Within DFT-PBEsol, PbRuO3 (Pm-3m, cubic) is found to have a total magnetic moment per atom of 0.24 μ_B/atom.

ScMn2AlAs (I4mm) (spins ferromagnetic) was studied in DFT (LDA), where its total magnetic moment per atom equals 0.72 μ_B/atom.